- Ba2SrSnO (P4/mmm): DFT-r2SCAN (remark: doubtful: the cell and its end members may not have kept one structure) ΔH_mix relative to Ba3SnO (Pm-3m) and Sr3SnO (Pm-3m) 22.87 meV/atom